{"compound": "YPd2Bi", "space_group": "Pm-3m", "method": "SevenNet-0 (machine-learned potential)", "polycrystalline shear modulus in the Voigt-Reuss-Hill approximation [GPa]": 16.14, "Young's modulus E in the Hill approximation [GPa]": 45.64, "highest Γ-point phonon frequency of the simulation cell [cm^-1]": 187.4, "energy relative to the ordered Fm-3m structure [meV atom⁻¹]": 130.4, "VRH Poisson's ratio": 0.414}